DFT results

r2SCAN run on cubic Laves phase ZrCo2, (100) facet, half a plane of Zr termination above 2 Co finished: work function = 3.73 eV
r2SCAN run on NiAs-type FeSb, (0001) facet, Sb termination above Fe finished: work function = 4.53 eV
r2SCAN run on Tm6Ni2Ga (Immm), (101) facet, half a plane of Ga termination above TmNi finished: work function = 3.65 eV
r2SCAN run on Y2FeAl4Ge2 (I4/mmm), (103) facet, Y termination above Al finished: work function = 3.18 eV
r2SCAN run on Ca5Pd2In (I4/mcm), (001) facet, 2 Ca termination above CaPd2 finished: work function = 2.87 eV
r2SCAN run on SrIrO4 (Pbcm), (010) facet, Sr termination above 2 O finished: work function = 3.05 eV
r2SCAN run on Sc4PdAgZn2 (R-3m), (0001) surface, ending in half a plane of Ag over Sc finished: work function = 3.20 eV
r2SCAN run on cubic Laves phase EuRh2, (111) facet, Eu termination above 3 Rh finished: work function = 1.95 eV
r2SCAN run on D022 TaAl3, (101) facet, half a plane of Al termination above Al and Ta finished: work function = 4.39 eV; vs experiment: TaAl3 (phase not stated): work function 3 eV (1500 K, approximate)
r2SCAN run on Sc3Ir4Zn (P4/mmm), (100) facet, Sc3Zn termination above 4 Ir finished: work function = 3.41 eV
r2SCAN run on La4IrPtAu2 (P2/m), (10-1) surface, ending in La over PtAu finished: work function = 3.15 eV
r2SCAN run on Li2Pd (P6/mmm), (0001) facet, half a plane of Li termination above Pd finished: work function = 2.87 eV
r2SCAN run on CaAuGa6 (P4/mmm), (101) facet, Ca termination above Ga finished: work function = 3.12 eV
r²SCAN+rVV10 run on CuIn3As2Se2 (P-4m2), (101) facet, As termination above In and As finished: work function = 5.73 eV
r2SCAN run on Mg4PdPt2Ag (R-3m), (01-12) facet, 2 Mg termination above 2 Pt finished: work function = 3.33 eV
r2SCAN run on Ta6SnSb (Pm-3), (110) facet, half a plane of SnSb termination above 2 Ta finished: work function = 4.26 eV